Calculated properties

Formula  Space group  Functional  Remark  Energy of mixing from AlSb and GaSb in the P63mc structure [meV/atom]
AlGaSb2  P3m1  r2SCAN+D3(BJ)  doubtful: it includes the strain energy of another functional's geometry  2.780